compound  space group  system  functional  result
Sc3PTe  P21/m  (010) surface, 5.8 Å film  HISS+SOC  work function 3.22 eV
Zr2Fe3Ge  P6_3/mmc, hexagonal  -  DFT-LDA  density of states within about 0.4 eV of the Fermi level 0.766 states/eV per atom; spin polarisation near the Fermi level -10.75 %; largest spin moment on one atom 1.588 μB